Computed values

With DFT-r2SCAN, we obtain for RbKO₆ in C2/m, monoclinic a lattice constant a of 7.507 Å, a lattice constant b of 5.484 Å, a lattice constant c of 6.583 Å, a density of 2.706 g/cm³, a mean distance to the nearest neighbour of 1.673 Å and a β of the conventional cell of 92.56 °.

With N12, we obtain for LaYNi₂Ge₄ in Amm2, orthorhombic a density of states within about 0.2 eV of the Fermi level of 0.469 states/eV per atom.

Calculations on MnGe₄Se₅ in Immm, orthorhombic with SevenNet-l3i5 (machine-learned potential) yield a volume of 22 Å³/atom.

Calculations on C₁₀H₁₆N₂O₃S₄ in C2/c, monoclinic with r2SCAN+D3(BJ) yield a lowest optical phonon at the zone centre (negative if imaginary) of 32.89 cm⁻¹.